| crystal | symmetry | system | functional | E_ads(C) from an ML potential on its own relaxed geometry without DFT relaxation [eV] | MLIP adsorption energy of CH₃ at the MLIP-relaxed geometry, without DFT relaxation [eV] | E_ads(C) − E_ads(CH₃) (ML potential energies and geometry, not DFT-relaxed) [eV] |
|---|---|---|---|---|---|---|
| PrCo₂Ga₇ | I4/mmm | (001) face | learned potential, on a structure that it relaxed and DFT didn't | 3.02 | 0.55 | 2.47 |
| PrCo₂Ga₅ | Immm | (100) face | learned potential, on a structure that it relaxed and DFT didn't | 2.08 | 0.47 | 1.61 |